Calculated properties

Q: What does r2SCAN meta-GGA give for MgAgAs-type ScAuSn (uniaxial strain ∥ [001]: -1%)?
A: The crystallographic density Dx is 8.873 g/cm3, the average nearest-neighbor distance is 2.799 angstrom, the shortest Au nearest-neighbour distance is 2.799 angstrom, the d_max from Au to its first coordination shell is 2.799 angstrom and the mean lateral strain ε_lat is 0.336 %.

Task: estimate the MACE-MPA-0 (machine-learned potential) result for Mg2NbAg3 (P4/mmm).
Answer: volume 18.0 Å³ per atom

Q: What does DFT (PBEsol) give for InGa4As2Sb3 (R3m) (uniaxially strained by +1.5% along [0001], zero transverse strain) (remark: without LO-TO splitting)?
A: The ω_max(Γ) is 243 1/cm.

Task: estimate the PET-OMat-S (machine-learned potential) result for MgPtPd2 (P4/mmm).
Answer: single-crystal elastic constant C44 77.56 GPa, polycrystalline Poisson's ratio ν (Hill average) 0.365, longitudinal sound velocity vl (polycrystalline) 4.157 km/s, aggregate shear-wave velocity VS 1.915 km/s and elastic-constant Debye temperature TD 257.2 K

Q: What does r2SCAN meta-GGA give for BaSO3 (P21/m) (remark: doubtful)?
A: The calculated band gap Eg is 4.84 eV.

Task: estimate the LAK result for Ta2CuAs4 (P-4m2).
Answer: density of states within about 0.2 eV of the Fermi energy 0.340 states/eV per atom

Task: estimate the HSE06+D3(BJ) result for VSCl (C2/m).
Answer: enthalpy of formation -1.30 eV per atom

Task: estimate the PET-OMAD-S (machine-learned potential) result for In3GaBNP4 (Cm).
Answer: GH 42.43 GPa, VRH-averaged elastic modulus E 109.3 GPa, highest phonon frequency at q = 0 for the cell used in the calculation 884.1 1/cm, energy relative to the composition-weighted average of Ga4BNP4 and In4BNP4 in their Cm forms 7.487 meV/atom, polycrystalline Poisson's ratio ν (Hill average) 0.288 and longitudinal sound velocity vl (polycrystalline) 5.356 km/s

Task: estimate the r2SCAN meta-GGA result for Cu4Si (I4/m) (uniaxial strain ∥ [001]: +0.75%).
Answer: mean lateral strain ε_lat -0.278 %

Q: What does CAM-B3LYP give for LiLuC2O6 (R-3)?
A: The calculated minimum direct energy gap is 10.50 eV.

Task: estimate the PET-OMat-S (machine-learned potential) result for TiNiPtAl (F-43m).
Answer: volume 14.2 Å³ per atom

Q: What does r2SCAN meta-GGA give for In2Al5As7 (I-4m2)?
A: The lowest optical phonon frequency at Γ (imaginary shown as negative) is 45.37 1/cm, the isotropic average of the lattice thermal conductivity tensor at 300 K is 22.01 W m-1 K-1, the 300 K lattice thermal conductivity (LTC) transverse to the c axis is 27.77 W m-1 K-1 and the directionally averaged lattice thermal conductivity at 300 K without isotope scattering is 22.04 W m-1 K-1.

Task: estimate the DFT (PBEsol) result for GaInSSe (R3m).
Answer: crystallographic density Dx 5.772 g/cm3, average nearest-neighbor distance 2.666 angstrom, cell parameter a 3.676 angstrom, unit cell dimension c 21.80 angstrom and mean distance between the gallium site and the 6 closest atoms 2.548 angstrom

Q: What does PET-MAD-S 1.6 (machine-learned potential) give for CsTlGeCl5Br (Imm2)?
A: The bulk elastic modulus is 15 GPa.

Q: What does SevenNet-0 (machine-learned potential) give for TiGaSi (Cmcm) (-1.2% biaxial strain in the (001) plane)?
A: The E(ε) − E(0) is 1.622 meV/atom and the average in-plane stress (tensile positive) is -1.464 GPa.

Task: estimate the vdW-DF2 result for TaPd2Ni (P4/mmm) (-3.6% biaxial strain in the (001) plane) (remark: without LO-TO splitting).
Answer: ω_max(Γ) 226 1/cm

Q: What does rVV10 give for tin(II) oxide (Pca2_1)?
A: The lowest optical phonon frequency at Γ (imaginary shown as negative) is 74.74 1/cm.

Task: estimate the rev-vdW-DF2 result for KHSe (I4mm).
Answer: lowest optical phonon frequency at Γ (imaginary shown as negative) -165.0 1/cm

Q: What does r2SCAN50 give for LiYRhSb (F-43m)?
A: The calculated band gap Eg is 2.32 eV.

Task: estimate the BEEF-vdW result for Cu2SnGeP4 (I-4).
Answer: volume 20.7 Å³ per atom

Task: estimate the PET-OMAD-S (machine-learned potential) result for Nb3Ta2Mo2 (R-3m).
Answer: lowest optical phonon frequency at Γ (imaginary shown as negative) 102.7 1/cm

Task: estimate the rVV10 result for HfTiSe6 (Pm).
Answer: volume 23.1 Å³ per atom

Task: estimate the DFT (PBEsol) result for HfNbP (P-62m).
Answer: bulk elastic modulus 192 GPa

Task: estimate the HSE03 result for diindium selenide (P-3m1).
Answer: volume 28.2 Å³ per atom